{"compound": "entrance-channel complex of the gas-phase MoOCl4 + SiH(OSiH3)3 → MoH(O)Cl3 + SiCl(OSiH3)3 reaction", "system": "singlet; second reactant: a molecular model of a hydride; surface modeled: silica", "method": "PW6B95-D3(BJ)//ωB97X-D3(BJ)", "remark": "not checked against measurements", "H − H(separated reactants) at 298 K [kJ mol⁻¹]": -51.3}
{"compound": "product complex of the gas-phase ligand exchange MoO2(acac)2 + AlH3 → MoH(O)2(acac) + AlH2(acac)", "system": "singlet; acac: acetylacetonate", "method": "PBE0-D3(BJ)//ωB97X-D3(BJ) (ωB97X-V for some structures)", "remark": "not checked against measurements", "H − H(separated reactants) at 298 K [kJ mol⁻¹]": -218.7}
{"compound": "reactant complex of the gas-phase abstraction Pt(CH3)2(cod) + CH3 → Pt(cyclo[CH2CH2CHCHCH2CHCHCH])(CH3)2 + CH4", "system": "doublet; cod: 1,5-cyclooctadiene", "method": "PW6B95-D3(BJ)//ωB97X-D3(BJ)", "remark": "not checked against measurements", "H − H(separated reactants) at 298 K [kJ mol⁻¹]": -28.3}
{"compound": "product complex of the gas-phase silylation Mo(CH2CHCH2)Cp(CO)2 + Si2H6 → Mo(SiH3)Cp(CO)2 + SiH3CH2CHCH2", "system": "singlet", "method": "PBE0-D3(BJ)//ωB97X-D3(BJ)", "remark": "not checked against measurements", "H − H(separated reactants) at 298 K [kJ mol⁻¹]": -42.6}